Simulation summary

Within DFT-PBE, trititanium aluminide (Ti₃Al) (I4/mmm, No. 139) is found to have a mass density of 4.23 g/cm3, an energy relative to competing phases of 28 meV/atom, an atomization energy per atom of 5.07 eV/atom and a density of states at the Fermi level of 1.06 per eV per atom. When Ti3Al (P63/mmc) is measured, the density is 4.2 g/cm³.

Within DFT-PBE, Cs₃LaF₆ (P2₁/c, No. 14) is found to have a mass density of 4.07 g/cm3 and an atomization energy per atom of 4.62 eV/atom.

Within DFT-r2SCAN, NaCoS₂ (C2/c, No. 15) is found to have a mass density of 2.96 g/cm3, an energy relative to competing phases of 150 meV/atom and an atomization energy per atom of 3.61 eV/atom.

Within r²SCAN+rVV10, Cu2O3 (Fdd2) is found to have a mass density of 6.05 g/cm3, an energy relative to competing phases of 67 meV/atom and an atomization energy per atom of 3.96 eV/atom.

LuSbO₄ (P2/c, No. 13) was studied in r²SCAN+rVV10, where its mass density equals 8.16 g/cm3, its energy relative to competing phases equals 21 meV/atom and its atomization energy per atom equals 5.78 eV/atom.

Within DFT-r2SCAN, NaPdSn₂F₁₁ (C2/m, No. 12) is found to have a mass density of 4.41 g/cm3, an energy relative to competing phases of 12 meV/atom and an atomization energy per atom of 3.92 eV/atom.

Within DFT-r2SCAN, CdFeF₄ (I4₁/amd, No. 141) is found to have a mass density of 5.69 g/cm3, an energy relative to competing phases of 59 meV/atom and an atomization energy per atom of 3.91 eV/atom.

Within r²SCAN+rVV10, KBa₂GdSe₄ (Cmcm, No. 63) is found to have a mass density of 4.91 g/cm3, an energy relative to competing phases of 91 meV/atom and an atomization energy per atom of 4.68 eV/atom.

EuGdN₂ (P4/mmm, No. 123) was studied in DFT-r2SCAN, where its mass density equals 8.95 g/cm3, its energy relative to competing phases equals 9 meV/atom, its atomization energy per atom equals 5.37 eV/atom and its density of states at the Fermi level equals 0.90 per eV per atom.

Within DFT-r2SCAN, α-alumina (R3̄c, No. 167) is found to have a mass density of 3.99 g/cm3 and an atomization energy per atom of 6.45 eV/atom. When it is measured, the density is 3.9 g/cm³ (corundum, sapphire) and the cohesive energy is 6.38 eV per atom (rhombohedral, atomization enthalpy at 298 K, thermochemical cycle).

RbTl4F5 (I4/m) was studied in DFT-r2SCAN, where its mass density equals 7.61 g/cm3, its energy relative to competing phases equals 46 meV/atom and its atomization energy per atom equals 3.38 eV/atom.

CeRuP (I4₁md, No. 109) was studied in DFT-r2SCAN, where its mass density equals 7.91 g/cm3, its energy relative to competing phases equals 92 meV/atom, its atomization energy per atom equals 5.64 eV/atom and its density of states at the Fermi level equals 0.81 per eV per atom.

Within r²SCAN+rVV10, LiInBr₂ (I4/mcm, No. 140) is found to have a mass density of 4.44 g/cm3, an energy relative to competing phases of 36 meV/atom and an atomization energy per atom of 3.01 eV/atom.

MgBe₃Se₄ (P4̄3m, No. 215) was studied in r²SCAN+rVV10, where its mass density equals 3.97 g/cm3, its energy relative to competing phases equals 82 meV/atom and its atomization energy per atom equals 4.03 eV/atom.

Within DFT-r2SCAN, BaPt₂Al₄Sn (P4mm, No. 99) is found to have a mass density of 7.47 g/cm3, an energy relative to competing phases of 115 meV/atom, an atomization energy per atom of 4.70 eV/atom and a density of states at the Fermi level of 0.39 per eV per atom.

LaIrGe (P6₃/mmc, No. 194) was studied in DFT-PBE, where its mass density equals 9.86 g/cm3, its energy relative to competing phases equals 18 meV/atom, its atomization energy per atom equals 5.91 eV/atom and its density of states at the Fermi level equals 0.76 per eV per atom.